Simulation summary

MgCoP [#62]
functional: r2SCAN
3d orbital population per Co atom (occupied states): 8.1
occupied Co 3d band center relative to the Fermi level: -2.14 eV
3p orbital population per P atom (occupied states): 4.3
occupied P 3p band center relative to the Fermi level: -5.00 eV

Ta2RuTe4 [#2]
functional: r2SCAN+rVV10
5p orbital population per Te atom (occupied states): 4.2
occupied Te 5p band center relative to the Fermi level: -3.12 eV

Mg2ZnAs2 [#72]
functional: r2SCAN
3d orbital population per Zn atom (occupied states): 10
occupied Zn 3d band centre relative to the VBM: -7.81 eV
4s orbital population per As atom (occupied states): 1.8
occupied As 4s band centre relative to the VBM: -10.89 eV
4p orbital population per As atom (occupied states): 4.8
occupied As 4p band centre relative to the VBM: -2.74 eV

NiZrSe2 [#10]
functional: r2SCAN
3d orbital population per Ni atom (occupied states): 8.9
occupied Ni 3d band center relative to the Fermi level: -1.87 eV
4d orbital population per Zr atom (occupied states): 3.0
occupied Zr 4d band center relative to the Fermi level: -3.63 eV
4p orbital population per Se atom (occupied states): 4.5
occupied Se 4p band center relative to the Fermi level: -4.72 eV

C17H13NOS2 [#2]
functional: r2SCAN+rVV10
2p orbital population per C atom (occupied states): 2.8
occupied C 2p band centre relative to the VBM: -4.92 eV
1s orbital population per H atom (occupied states): 0.7
occupied H 1s band centre relative to the VBM: -5.73 eV
2p orbital population per O atom (occupied states): 4.6
occupied O 2p band centre relative to the VBM: -3.78 eV

SrCoZn11 [#12]
functional: r2SCAN
3d orbital population per Co atom (occupied states): 8.0
occupied Co 3d band center relative to the Fermi level: -2.11 eV
3d orbital population per Zn atom (occupied states): 10
occupied Zn 3d band center relative to the Fermi level: -7.64 eV

SrCu(SeO4)2 [P-1]
functional: r2SCAN+U
3d orbital population per Cu atom (occupied states): 9.1
occupied Cu 3d band centre relative to the VBM: -3.08 eV
4p orbital population per Se atom (occupied states): 1.4
occupied Se 4p band centre relative to the VBM: -5.65 eV
2p orbital population per O atom (occupied states): 4.9
occupied O 2p band centre relative to the VBM: -2.59 eV

Pr6N3S4Br [#62]
functional: r2SCAN
4p orbital population per Br atom (occupied states): 5.4
occupied Br 4p band centre relative to the VBM: -3.43 eV

C6H2K2N2O4 [#62]
functional: r2SCAN+rVV10
3p orbital population per K atom (occupied states): 6.0
occupied K 3p band centre relative to the VBM: -11.09 eV
2p orbital population per C atom (occupied states): 2.4
occupied C 2p band centre relative to the VBM: -5.47 eV
2p orbital population per O atom (occupied states): 4.8
occupied O 2p band centre relative to the VBM: -2.33 eV

Y4Ru3Ga [P4/mmm]
functional: r2SCAN
4d orbital population per Y atom (occupied states): 2.0
occupied Y 4d band center relative to the Fermi level: -2.00 eV
4d orbital population per Ru atom (occupied states): 7.5
occupied Ru 4d band center relative to the Fermi level: -1.65 eV
4s orbital population per Ga atom (occupied states): 1.2
occupied Ga 4s band center relative to the Fermi level: -6.54 eV

PdAuGa [P-62m]
functional: r2SCAN
4d orbital population per Pd atom (occupied states): 9.3
occupied Pd 4d band center relative to the Fermi level: -3.22 eV
5d orbital population per Au atom (occupied states): 9.6
occupied Au 5d band center relative to the Fermi level: -4.87 eV
4s orbital population per Ga atom (occupied states): 1.3
occupied Ga 4s band center relative to the Fermi level: -7.02 eV

ScRuGa2 [#225]
functional: r2SCAN
4p orbital population per Ga atom (occupied states): 2.1
occupied Ga 4p band center relative to the Fermi level: -3.28 eV

SrNiRhGe2 [#119]
functional: r2SCAN
4p orbital population per Ge atom (occupied states): 3.1
occupied Ge 4p band center relative to the Fermi level: -3.28 eV

Sc6Ru5Sn [Immm]
functional: r2SCAN
3d orbital population per Sc atom (occupied states): 1.8
occupied Sc 3d band center relative to the Fermi level: -1.99 eV
4d orbital population per Ru atom (occupied states): 7.5
occupied Ru 4d band center relative to the Fermi level: -1.89 eV
5s orbital population per Sn atom (occupied states): 1.3
occupied Sn 5s band center relative to the Fermi level: -8.26 eV

CsK2AgO2 [#139]
functional: r2SCAN+rVV10
2p orbital population per O atom (occupied states): 5.2
occupied O 2p band centre relative to the VBM: -1.32 eV

Fr2NiPo2 [#71]
functional: r2SCAN+rVV10
3d orbital population per Ni atom (occupied states): 8.9
occupied Ni 3d band centre relative to the VBM: -1.03 eV
6p orbital population per Po atom (occupied states): 4.8
occupied Po 6p band centre relative to the VBM: -2.28 eV

La6AgAl5 [Cmmm]
functional: r2SCAN
3p orbital population per Al atom (occupied states): 2.0
occupied Al 3p band center relative to the Fermi level: -1.38 eV

Zn2In2Ga15 [#166]
functional: r2SCAN
4s orbital population per Ga atom (occupied states): 1.2
occupied Ga 4s band center relative to the Fermi level: -5.82 eV
4p orbital population per Ga atom (occupied states): 2.0
occupied Ga 4p band center relative to the Fermi level: -3.95 eV

HfNi4Ag [#216]
functional: r2SCAN
5d orbital population per Hf atom (occupied states): 3.2
occupied Hf 5d band center relative to the Fermi level: -2.83 eV
3d orbital population per Ni atom (occupied states): 8.9
occupied Ni 3d band center relative to the Fermi level: -1.95 eV
4d orbital population per Ag atom (occupied states): 9.7
occupied Ag 4d band center relative to the Fermi level: -5.33 eV

ScMgRh2 [#225]
functional: r2SCAN
3d orbital population per Sc atom (occupied states): 1.8
occupied Sc 3d band center relative to the Fermi level: -2.37 eV
4d orbital population per Rh atom (occupied states): 8.6
occupied Rh 4d band center relative to the Fermi level: -2.18 eV

Ta4GeB2As [#187]
functional: r2SCAN
2p orbital population per B atom (occupied states): 2.6
occupied B 2p band center relative to the Fermi level: -3.44 eV
4s orbital population per As atom (occupied states): 1.5
occupied As 4s band center relative to the Fermi level: -12.03 eV
4p orbital population per As atom (occupied states): 3.6
occupied As 4p band center relative to the Fermi level: -4.10 eV

Hf2Ni3Zn [#99]
functional: r2SCAN
5d orbital population per Hf atom (occupied states): 3.3
occupied Hf 5d band center relative to the Fermi level: -2.69 eV
3d orbital population per Ni atom (occupied states): 8.9
occupied Ni 3d band center relative to the Fermi level: -2.01 eV
3d orbital population per Zn atom (occupied states): 9.9
occupied Zn 3d band center relative to the Fermi level: -7.66 eV

Sc4Sb2N [#139]
functional: r2SCAN
3d orbital population per Sc atom (occupied states): 1.9
occupied Sc 3d band center relative to the Fermi level: -2.54 eV
5s orbital population per Sb atom (occupied states): 1.6
occupied Sb 5s band center relative to the Fermi level: -10.33 eV
5p orbital population per Sb atom (occupied states): 4.0
occupied Sb 5p band center relative to the Fermi level: -3.50 eV

CuIn2Se4 [#82]
functional: r2SCAN+rVV10
3d orbital population per Cu atom (occupied states): 9.6
occupied Cu 3d band center relative to the Fermi level: -2.04 eV
5s orbital population per In atom (occupied states): 1.0
occupied In 5s band center relative to the Fermi level: -5.95 eV
5p orbital population per In atom (occupied states): 1.6
4p orbital population per Se atom (occupied states): 4.5